formula & symmetry & case & method & Bader charge on Sc for defect charge state q = 0 [e] \\
\hline
arsenic triselenide (As2Se3) & C2/m & scandium replacing arsenic (Sc_{As}), Wyckoff letter i, multiplicity 4, bonded to 6 Se, mean bond length 2.68 Å & r2SCAN+rVV10 & 1.76 \\